Computed values

HSE06 (relaxed in HSE06) predicts that H interstitial in amorphous In-Ga-Zn-O (In:Ga:Zn = 1:1:2) (remark: a learned potential made the glass; not checked against measurements; only 11 of 32 sites gave a value; in r2SCAN it would probably ionise first at some sites; a larger cell would probably lower r2SCAN's barrier at most sites) has a standard deviation over sites of the lowest single-hop barrier, charge -1, from H on metal to a hydroxyl of 0.32 eV. DD-PBE0 gives an O vacancy in amorphous In-Ga-Zn oxide (In:Ga:Zn = 3:1:2) (remark: a learned potential made the glass; not checked against measurements; only 13 of 28 sites gave a value; in r2SCAN it would probably ionise first at most sites; a larger cell would probably lower r2SCAN's barrier at most sites) a standard deviation across sites of the minimum activation energy for a single vacancy jump, in the 0 charge state of 0.41 eV. HSE06 (relaxed in HSE06) predicts that oxygen vacancy in amorphous indium–gallium oxide (In:Ga atomic ratio 3:1) (remark: a learned potential made the glass; not checked against measurements) has a standard deviation across sites of the minimum activation energy for a single vacancy jump, in the +2 charge state of 0.22 eV. DD-PBE0 predicts that H_O (one H on an O site) in amorphous In-Ga-Zn oxide with In:Ga:Zn = 2:1:2 (remark: a learned potential made the glass; not checked against measurements) has a lowest single-hop barrier, standard deviation over sites (q = +1, H moves among the metals) of 0.88 eV.